{"formula": "AlAs2In2N", "sg": "I-4m2", "case": "(100) surface, 5.9 Å thin film", "xc": "optPBE-vdW", "ionization potential [eV]": 4.8}
{"formula": "Mo4Ta3", "sg": "R-3m", "case": "(0001) surface, 19.5 Å thin film", "xc": "DFT-r2SCAN", "vacuum work function [eV]": 3.9}
{"formula": "CaHfO8V2", "sg": "I-4m2", "case": "(100) surface, 10.5 Å thin film", "xc": "DFT-r2SCAN", "surface energy [J/m^2]": 0.5}
{"formula": "InTi8", "sg": "I4/mmm", "case": "(001) surface, 7.8 Å thin film", "xc": "HISS", "calculated band gap [eV]": 0.0}
{"formula": "MoPt5", "sg": "Cmmm", "case": "(010) surface, 11.8 Å thin film", "xc": "DFT-PBEsol", "surface energy [J/m^2]": 2.0}
{"formula": "rock-salt SeSn", "case": "Co atom occupying a Sn lattice site, Co doping level: 6.25%", "xc": "HSE12", "remark": "doubtful", "M_tot per cell [Bohr magnetons]": 3}
{"formula": "Ti5WZn2", "sg": "I4/mmm", "xc": "DFT-HSE06", "DOS near E_F (about ±0.4 eV) [states/eV per atom]": 0.816}
{"formula": "FeMn3Si4", "sg": "R3", "case": "neutral Fe-site vacancy, 32-site supercell, all Δμ = 0 relative to the elemental phases", "xc": "DFT-r2SCAN", "ΔE_f [eV]": 1.5}
{"formula": "Al4S5Te", "sg": "Imm2", "xc": "PBE0", "remark": "doubtful: it includes the strain energy of another functional's geometry", "alloy formation enthalpy from the I41md parent compounds Al2S3 and Al2Te3 [meV atom⁻¹]": -12.32}
{"formula": "AlZn7", "sg": "I4/mmm", "xc": "DFT-PBEsol", "frequency of the lowest Γ-point optical mode (negative values denote imaginary frequencies) [cm-1]": 69.60}
{"formula": "Hf3Se6Te2Ti", "sg": "P2/m", "xc": "HSE06+D3(BJ)", "DOS near E_F (about ±0.4 eV) [states/eV per atom]": 0.150}
{"formula": "W3Mo3Pt2", "sg": "P4mm", "xc": "DFT-r2SCAN", "DOS near E_F (about ±0.4 eV) [states/eV per atom]": 0.764}
{"formula": "CoFeNi3", "sg": "Cmcm", "case": "(001) surface, 5.2 Å thin film", "xc": "HISS", "remark": "doubtful: the run may have ended in a false, metastable or unconverged electronic or spin state", "vacuum work function [eV]": 4.2}
{"formula": "Ca6VS8", "sg": "Fm-3m", "xc": "DFT-r2SCAN", "DOS near E_F (about ±0.4 eV) [states/eV per atom]": 0.271, "spin polarization near E_F [%]": 99.40, "maximum site-projected spin moment [Bohr magnetons]": 1.160}
{"formula": "Nb2S6V", "sg": "Cm", "xc": "vdW-DF2", "DOS near E_F (about ±0.4 eV) [states/eV per atom]": 0.446, "spin polarization near E_F [%]": -38.50, "maximum site-projected spin moment [Bohr magnetons]": 1.290}
{"formula": "Cu2GeTe4Zn", "sg": "I-4", "case": "Ag atom occupying a Zn lattice site, 1 out of 5", "xc": "DFT-r2SCAN", "a [Å]": 6.027, "c-axis length [Å]": 12.02, "average bond length at the dopant site (4 nearest neighbors) [Å]": 2.722, "lattice volume change on a per-atom basis [%]": 0.395}
{"formula": "Ir4Mn", "sg": "I4/m", "case": "(001) surface, 5.7 Å thin film", "xc": "BLYP", "remark": "not the ground state", "vacuum work function [eV]": 4.6}
{"formula": "Al2CoPdPt5", "sg": "Fmm2", "xc": "PET-OMat-S (machine-learned potential)", "mean atomic volume [Å³ per atom]": 15}
{"formula": "AuBaMgZn", "sg": "R3m", "xc": "DFT-HSE06", "remark": "doubtful: it includes the strain energy of another functional's geometry", "ΔE_f [eV atom⁻¹]": -0.4}
{"formula": "CuPrSb2", "sg": "P4/nmm", "xc": "DFT-PBEsol", "mean atomic volume [Å³ per atom]": 23}
{"formula": "Mo3N2", "sg": "R-3c", "case": "(10-11) surface, 4.2 Å thin film", "xc": "DFT-r2SCAN", "vacuum work function [eV]": 3.8}
{"formula": "La2PdRh2", "sg": "P4/mbm", "case": "(100) surface, 11.0 Å thin film", "xc": "PET-MAD-S 1.6 (machine-learned potential)", "remark": "doubtful: the cells may differ in a second way, such as a distortion that only some of them made, so their differences needn't come from the stated change", "surface energy [J/m^2]": 1.1}
{"formula": "Cu2La2O5", "sg": "P4_2/m", "case": "Hf atom occupying a La lattice site, 1 out of 8", "xc": "DFT-HSE06", "remark": "doubtful: the cells may differ in a second way, such as a distortion that only some of them made, so their differences needn't come from the stated change", "DOS near E_F (about ±0.4 eV) [states/eV per atom]": 0.176}
{"formula": "MnTe2S6", "sg": "C2/m", "case": "neutral S vacancy (next to 1 Mn), 27-atom cell, from the pure elements", "xc": "r2SCAN+rVV10", "ΔE_f [eV]": 0.9}